First-principles data

formula  symmetry  case  theory  remark  result
D024 TiNi3  -  -  r²SCAN + SOC  The undoped crystal's own electrons and holes change the coefficient by 10 μV/K or more up to 10²¹ per cm³ at 300 K, up to 10²¹ at 600 K and up to 10²¹ at 900 K, and the second set's often at heavier doping and lower temperature too. Those values, of which some even have their sign reversed, hang on the overlap, and on giving electrons and holes the same relaxation time  undoped Seebeck coefficient (900 K) 9 μV/K
Ta3S2  Aem2, No. 39  negative charge carriers (e⁻)  r²SCAN + SOC  The undoped crystal's own electrons and holes change the coefficient by 10 μV/K or more up to 10²⁰ per cm³ at 300 K, up to 10²⁰ at 600 K and up to 10²¹ at 900 K, and the second set's often at heavier doping and lower temperature too. Those values, of which some even have their sign reversed, hang on the overlap, and on giving electrons and holes the same relaxation time. r2SCAN can close a real gap  Seebeck coefficient at 600 K (doping 1e+18 per cm³) 8 μV/K; Seebeck coefficient at 600 K (doping 1e+19 per cm³) 5 μV/K
Ba2LaTaO6  P2_1/c, No. 14  tungsten-on-tantalum substitution  r²SCAN with HSE06 band edges  further charges may be stable  zero phonon line (hole capture at charge 0) 4.01 eV; relaxation energy (hole capture at charge 0) 0.95 eV; mean phonon energy (hole capture at charge 0) 82 meV; emission peak if radiative (hole capture at charge 0) 3.06 eV; emission width at 300 K (hole capture at charge 0) 0.68 eV
CaAl2Sb2O7  R32, No. 155  -  r²SCAN  -  rms displacement along one axis at 0 K (Ca) 0.051 Å; rms displacement along one axis at 0 K (Al) 0.046 Å; rms displacement along one axis at 0 K (Sb) 0.037 Å; rms displacement along one axis at 0 K (O) 0.061 Å
NaRhZrO4  Imma, No. 74  rhodium on the sodium site, growth conditions giving the lowest defect formation energy  r²SCAN with HSE06 band edges  further charges may be stable  formation energy with Fermi level at valence band top (charge +1) 0.44 eV
CaMnRuO6  P312  -  HSE06  -  calculated band gap 0.76 eV
BaAu2Zn5  Immm, No. 71  -  r²SCAN  -  field gradient Vzz (Au) -10.2 ×10²¹ V/m²; field gradient's asymmetry (Au) 0.16
Pb3Zn3WO6(PO4)2  P321, No. 150  -  r²SCAN  -  rms displacement along one axis at 0 K (Pb) 0.039 Å; rms displacement along one axis at 0 K (Zn) 0.043 Å; rms displacement along one axis at 0 K (W) 0.031 Å; rms displacement along one axis at 0 K (P) 0.043 Å; rms displacement along one axis at 0 K (O) 0.064 Å